Q: What does binary-encounter-Bethe (BEB) theory on G0W0 levels//ωB97X-D3(BJ) give for gaseous HfCl2(NH3) (name: amminedichlorohafnium) (remark: not checked against measurements; spin-contaminated)?
A: The total electron-impact ionization cross section at the peak is 16.5 Å² and the electron energy at the peak of the ionisation cross section is 62 eV.

Task: estimate the PBE0-D3(BJ)//ωB97X-D3(BJ) result for the gas-phase ligand exchange BBr3 + SiH2Cl2 → BHBr2 + SiHBrCl2 (remark: not checked against measurements).
Answer: heat of reaction ΔH at 298 K -24.0 kJ/mol

Q: What does r2SCAN+rVV10 give for a shorted MFM stack of IrAl(110)/o-ZrO$_{2}$(001) (Pca21)/IrAl(110) (8 cation planes thick, CsCl-type IrAl strained to fit the film, abrupt single-domain model, polarization counted from cubic fluorite, polarized from bottom to top, with one O moved from the film's outermost layer into the electrode at the bottom interface, one per 80 Å², neutral cell) (remark: this method missed its lab check; an electrode reconstructed)?
A: The energy change on moving that oxygen atom into the electrode is 2.42 eV.

Q: What does DFT (LDA) give for BP on WSSe (S-W-Se from the bottom) in AbA Ca stacking (sites lettered from the bottom, anions in capitals, strained to a common lattice) (remark: not checked against measurements)?
A: The total energy relative to AbA Bc stacking is 52.49 meV per unit cell, the interlayer spacing d (between the facing atomic planes) is 3.650 Å, the out-of-plane potential difference (top minus bottom, in vacuum) is 816.7 mV and the interlayer breathing mode of rigid layers is 44.5 cm-1.

Task: estimate the r2SCAN+rVV10 result for the reaction N-InMe(NH2)* + NH3 → N-In(NH2)2* + CH4 (co-reactant's ligand exchange; following N-H* + InMe3 → N-InMe2* + CH4 and then N-InMe2* + NH3 → N-InMe(NH2)* + CH4; the grafted In is bonded to one N and two NH2 of the surface) on (0001)-oriented beta-Si$_{3}$N$_{4}$ with surface concentrations of 6.0 NH$_{2}$/nm2 and 6.0 NH/nm2 (1.50 nm² cell).
Answer: newly formed In–N bond distance in the final state 2.12 Å

Task: estimate the PBE0-D3(BJ)/SMD//B3LYP-D4 with no outer waters result for the aqueous conversion of [VO(C6H6O7)(OH)(H2O)] (distorted octahedral, singlet, ligand bound by 1 alcohol O and 2 carboxyl O, protonated at carboxyl O ×2) to [VO(C6H7O7)(OH)2] (octahedral, singlet, ligand bound by 1 alcohol OH and 2 carboxyl O, protonated at carboxyl O ×2 and coordinated alcohol O) (balanced by liquid water; ligand, in any protonation state: citrate) (remark: not checked against measurements).
Answer: standard free energy change ΔG° at 25 °C 10.0 kJ/mol

Task: estimate the ωB97M-V/SMD//B3LYP-D4 result for NH$_{3}$-mediated water attack that cleaves the Si–C bond of Si(OH)$_{2}$F-CH$_{3}$ (a molecular model of a low-κ organosilicate) in aqueous solution (3 further explicit waters, etchant at 1 mol/L, associative path) (remark: this method missed its lab check).
Answer: ΔG‡ at 25 °C (maximum rise in G from the reactants or any prior minimum) 153.8 kJ/mol, log10 k (Eyring, per bond, k in s⁻¹, 25 °C, 1 M etchant) -14.1 and per-bond log_10(k$_{TST}$/L mol⁻¹ s⁻¹) at 25 °C in the dilute limit -14.1

Q: What does HSE06//r2SCAN+rVV10 give for the reaction HBr(g) → Br(surface) + 1/2 H2(g) on initially bare InP(110), after adsorbing 2.7 Br per nm² (1.47 nm² cell) (remark: r2SCAN+rVV10 missed its lab check on metals; a rebuilt layer, which a real surface needn't reach)?
A: The average ΔE of reaction over the coverage range from zero to the present coverage is -1.02 eV.

Task: estimate the LAK on r2SCAN geometries result for an In atom (bonded to 5 O at 2.07 to 2.49 Å) in a-InZnO (In:Zn = 5:1) (defect-free, quenched sample 6) (remark: such values missed their lab check, which had only other elements; a learned potential made the glass).
Answer: C_Q(¹¹⁵In) 200 MHz

Task: estimate the PBEsol ΔSCF on r2SCAN geometries result for the F–F complex (F$_{O}$–F$_{O}$) in cubic Sc$_{2}$O$_{3}$ (charge -2, atom: Sc with 4 O at 2.05 to 2.27 Å and 1 F at 2.13 Å, 1.9 Å from the defect) (remark: such values missed their lab check, which had only other elements).
Answer: ΔE$_{B}$(Sc 2p) relative to the same site in the perfect lattice -2.70 eV and Sc 2p BE shift referenced to the mean over Sc sites in the pristine host -2.72 eV

Q: What does DFT-HSE06 give for interstitial Pd in ceria (CeO2) (space group Fm-3m)?
A: The Pd–O nearest-neighbour bond length for charge +4 is 2.02 Å, the Pd–O nearest-neighbour bond length for charge +2 is 2.04 Å, the Pd–O nearest-neighbour bond length for charge +1 is 2.23 Å, the Pd–O nearest-neighbour bond length for charge 0 is 2.39 Å and the Pd–O nearest-neighbour bond length for charge -1 is 2.38 Å.

Q: What does binary-encounter-Bethe (BEB) theory on G0W0 levels//ωB97X-D3(BJ) give for gaseous ZrCl3(Me-amd) (name: trichloro(N,N'-dimethylacetamidinato)zirconium) (remark: not checked against measurements)?
A: The k$_{iz}$ (Maxwellian, T$_{e}$ = 2 eV) is 6.9e-16 m³/s, the k$_{iz}$ (Maxwellian, T$_{e}$ = 3 eV) is 6e-15 m³/s, the k$_{iz}$ (Maxwellian, T$_{e}$ = 5 eV) is 4e-14 m³/s and the k$_{iz}$ (Maxwellian, T$_{e}$ = 10 eV) is 2.1e-13 m³/s.